Simulation summary

Al(CH₃)/Rh(211), surface cell area 1.07 nm² by RPBE//rev-vdW-DF2 (remark: not checked against measurements) → E_form per adsorbate (mean, 10.3 nm⁻², reference states Al(s), CH₄(g), H₂(g)) -0.60 eV, E_form per adsorbate (mean, 11.2 nm⁻², reference states Al(s), CH₄(g), H₂(g)) -0.39 eV